Calculated properties

- polycrystalline C11b WSi2 interconnect line with no liner, trench twice as deep as wide, 295 K, diffuse walls, grains as long as the conductor is wide: r2SCAN + a Boltzmann-Landauer line model (remark: not checked against measurements; some of the line model's inputs missed their lab checks; the comparison may favor copper; the grain boundaries' resistance may depend on the cell; the grain boundaries' resistance may not be converged; another form of a grain boundary would change it) line resistance relative to a Cu line with a 1 nm liner, 10 nm wide trench 18.4, line resistance relative to a Cu line with a 1 nm liner, 20 nm wide trench 20.3, line resistance relative to a Cu line with a 1 nm liner, 50 nm wide trench 17.5
- bare Ge(001)-2×1 surface, reaction SiH2Cl2(g) → SiHCl2* + H* (dissociative adsorption) at neighbouring atoms of two dimers in one row (bare Ge and bare Ge), 2.56 nm² cell: rev-vdW-DF2//r2SCAN+rVV10 (remark: r2SCAN+rVV10 missed its lab check on barriers) activation barrier relative to the adsorbed state 0.50 eV, TS energy vs. separated reactants 0.07 eV, reverse barrier height Eb,rev 1.21 eV, overall reaction barrier, maximum energy rise from any state to a subsequent state 0.50 eV
- surface decomposition of C2H6* to C2H5* + H* on the Si termination of NbSi2(10-12): r2SCAN+rVV10//rev-vdW-DF2 (remark: the same calculation in rev-vdW-DF2 missed its lab check) activation energy from the adsorbed reactant 1.10 eV, ETS relative to the gas-phase reactant 0.87 eV
- amorphous Ga-Zn oxide (Ga:Zn = 1:2), Ga atom (neighbours O at 1.83, 1.90 and 1.93 Å; nearest metal Ga at 2.73 Å; 1.97 Å from the defect) with the most spin in its sphere at an O vacancy (charge +1; the missing O was bonded to 1 Ga and 3 Zn; nearest metals Ga at 2.0 Å, Zn at 2.2 Å, Zn at 2.3 Å, Zn at 2.7 Å and Zn at 3.3 Å): HSE06 on r2SCAN geometries (remark: a learned potential made the glass; this form is never the stable one in HSE06) l = 0 component of the spin population in the atom's PAW augmentation sphere 0.121 electrons, p contribution to the atom's net spin in its projector augmented-wave (PAW) sphere 0.105 electrons, atomic d spin population ρd within the PAW radius 0.009 electrons